DFT results

1. MoCl5 on NH-precovered Mo(321) (10.8 NH/nm²), surface cell area 1.11 nm²: RPBE//rev-vdW-DF2 (remark: the same calculation in rev-vdW-DF2 missed its lab check on clean surfaces; the layer rearranges into a higher form than its reference, and a lower one may exist; an adsorbed state may be short-lived; it may split as it lands) coverage-induced change in adsorption energy from the clean surface (positive if weaker) 3.55 eV